DFT (PBEsol) predicts that Mg₂AsBr (R-3m) (at 10 gigapascals) has an average volume per atom of 18 Å³/atom.
DFT (PBEsol) predicts that W₃Mo₅N₈ (P-3m1) has a density of electronic states g(E) within roughly 0.4 eV on either side of the Fermi level of 0.378 states/eV per atom.